DFT results

We ran r²SCAN on Ti<sub>4</sub>Rh<sub>2</sub>Pt<sub>2</sub>CuAg<sub>3</sub>Al<sub>4</sub> (I-42m) and found that its density is 8.831 g/cm³, its mean distance to the nearest neighbour is 2.663 Å, its lattice constant a is 6.230 Å, its lattice constant c is 12.43 Å, its mean distance from Cu to its 8 nearest neighbours is 2.646 Å and its mean distance from Ag to its 8 nearest neighbours is 2.712 Å.

When Mg2Cd4S2TeSe3 (C2) is calculated with r²SCAN, the density is 5.743 g/cm³, the mean distance to the nearest neighbour is 2.708 Å, the lattice constant a is 6.879 Å, the lattice constant b is 12.02 Å, the lattice constant c is 6.876 Å and the β of the conventional cell is 109.4 °.

We ran r²SCAN on La<sub>5</sub>TlSeS<sub>3</sub> (Cm) and found that its density is 6.343 g/cm³, its mean distance to the nearest neighbour is 2.978 Å, its lattice constant a is 13.60 Å, its lattice constant b is 6.074 Å, its lattice constant c is 9.617 Å and its β of the conventional cell is 134.9 °.

We ran r²SCAN on V<sub>3</sub>Pt<sub>5</sub> (Amm2) and found that its density is 16.30 g/cm³, its mean distance to the nearest neighbour is 2.675 Å, its lattice constant a is 4.423 Å, its lattice constant b is 5.438 Å, its lattice constant c is 9.555 Å and its mean distance from Pt to its 12 nearest neighbours is 2.732 Å.

When Ga<sub>8</sub>P<sub>2</sub>As<sub>4</sub>BiSb (I-42m) is calculated with r²SCAN, the density is 5.449 g/cm³, the mean distance to the nearest neighbour is 2.466 Å, the lattice constant a is 5.751 Å, the lattice constant c is 23.04 Å, the mean distance from Sb to its 4 nearest neighbours is 2.599 Å and the mean distance from Bi to its 4 nearest neighbours is 2.652 Å.

When TaNb<sub>3</sub>Ir<sub>2</sub>Al<sub>6</sub> (P3m1) is calculated with r²SCAN, the density is 9.048 g/cm³, the mean distance to the nearest neighbour is 2.618 Å, the lattice constant a is 5.162 Å, the lattice constant c is 8.000 Å, the mean distance from Ta to its 16 nearest neighbours is 3.008 Å and the mean distance from Nb to its 16 nearest neighbours is 3.008 Å.

We ran r²SCAN on Zn<sub>4</sub>SnGe<sub>3</sub>N<sub>8</sub> (P1) and found that its density is 6.194 g/cm³, its mean distance to the nearest neighbour is 1.913 Å, its lattice constant a is 5.262 Å, its lattice constant b is 5.554 Å, its lattice constant c is 6.514 Å and its mean distance from Ge to its 4 nearest neighbours is 1.871 Å.

We ran HSE on Ba<sub>3</sub>Sr<sub>5</sub>S<sub>8</sub> (Amm2) and found that its density is 3.905 g/cm³, its mean distance to the nearest neighbour is 3.068 Å, its lattice constant a is 7.502 Å, its lattice constant b is 8.508 Å, its lattice constant c is 14.74 Å and its mean distance from Ba to its 6 nearest neighbours is 3.108 Å.

When Mg5CdSe6 (C2/m) is calculated with r²SCAN, the density is 4.690 g/cm³, the mean distance to the nearest neighbour is 2.741 Å, the lattice constant a is 20.24 Å, the lattice constant b is 3.894 Å, the lattice constant c is 6.746 Å and the β of the conventional cell is 109.5 °.

We ran r²SCAN on RuPd<sub>7</sub>Pt (Imm2) and found that its density is 12.77 g/cm³.

We ran r²SCAN on Sr<sub>3</sub>CoRh<sub>2</sub>Ir<sub>3</sub>Ge<sub>6</sub> (F222) and found that its density is 9.048 g/cm³, its mean distance to the nearest neighbour is 2.583 Å, its lattice constant a is 5.894 Å, its lattice constant b is 10.85 Å, its lattice constant c is 17.68 Å and its mean distance from Rh to its 4 nearest neighbours is 2.467 Å.

We ran r²SCAN on Nb<sub>2</sub>MoAl<sub>12</sub> (Cm) and found that its density is 4.070 g/cm³, its mean distance to the nearest neighbour is 2.650 Å, its lattice constant a is 5.311 Å, its lattice constant b is 17.95 Å, its lattice constant c is 5.254 Å and its β of the conventional cell is 99.46 °.

When ZrTa<sub>2</sub>WC<sub>4</sub> (C2/m) is calculated with r²SCAN, the density is 12.57 g/cm³, the mean distance to the nearest neighbour is 2.210 Å, the lattice constant a is 10.53 Å, the lattice constant b is 3.168 Å, the lattice constant c is 5.508 Å and the β of the conventional cell is 99.99 °.

We ran r²SCAN on VMoNi<sub>14</sub> (Imm2) and found that its density is 9.294 g/cm³, its mean distance to the nearest neighbour is 2.460 Å, its lattice constant a is 4.978 Å, its lattice constant b is 8.065 Å, its lattice constant c is 8.621 Å and its mean distance from V to its 12 nearest neighbours is 2.476 Å.

When BaCuAgO<sub>2</sub> (C2/c) is calculated with r²SCAN, the density is 6.476 g/cm³, the mean distance to the nearest neighbour is 2.032 Å, the lattice constant a is 8.204 Å, the lattice constant b is 8.177 Å, the lattice constant c is 6.484 Å and the β of the conventional cell is 126.5 °.

When BeZnTeS (Cm) is calculated with GGA-PBEsol, the density is 4.724 g/cm³, the mean distance to the nearest neighbour is 2.264 Å, the lattice constant a is 12.83 Å, the lattice constant b is 3.881 Å, the lattice constant c is 6.714 Å and the β of the conventional cell is 100.2 °.